First-principles data

Ir₂V₄NbZr in Pm, No. 6 was studied in DFT-LDA (remark: doubtful: it includes the strain energy of another functional's geometry), where its energy of mixing from ZrNb5Ir2 and ZrV5Ir2 in the P-4m2 structure equals 15.22 meV/atom.